DFT results

When V2Mn [I4/mmm] (-1.5% biaxial strain in the (110) plane) is calculated with PET-OMat-S (machine-learned potential), the ΔE vs. the undeformed cell is 5.768 meV atom⁻¹ and the average in-plane normal stress (+ tensile, − compressive) is -5.106 GPa.